Calculated properties

Cd2TeS (space group P-4m2, No. 115)
functional: r²SCAN+D3(BJ)
volume: 29.6 A^3/atom

L12 Fe3Ni
functional: EAM (force field)
volume: 10.6 A^3/atom